With r2SCAN+rVV10, we obtain for KHICl (space group Pm) a volume of 35.2 Å³/atom.
With r²SCAN, we obtain for a randomly mixed alloy of (Y₀.₃₇₅La₀.₆₂₅)₂O₃ (space group Ia3̄) a volume of 17.1 Å³/atom.
Calculations on MgGeI₄ (space group C2/m) with r2SCAN+rVV10 yield a volume of 35.0 Å³/atom.
Calculations on YAg₃P₂S₈ (space group C2/c) with r²SCAN yield a volume of 22.3 Å³/atom.
With r²SCAN, we obtain for a randomly mixed alloy of Fe₀.₂₅Sn₀.₇₅Pt₃ (space group Pm3̄m) a volume of 15.9 Å³/atom.
With r²SCAN, we obtain for a randomly mixed alloy of In₀.₉Sc₀.₁TaO₄ (space group P2/c) a volume of 12.1 Å³/atom.
Calculations on BiTa₃O₉ (space group P2₁/m) with r²SCAN yield a volume of 12.9 Å³/atom.
Calculations on a random alloy of Y5Si0.75Ga2.25 (space group P63/mcm) with r²SCAN yield a volume of 25.9 Å³/atom.